Q: What does PBE give for La2FeScO6 (P4/mmm)?
A: The magnetization M is 0.24 Bohr magnetons per atom.

Task: estimate the r²SCAN result for SnSi4Ge5 (I-4m2).
Answer: CBM effective mass 0.29 mₑ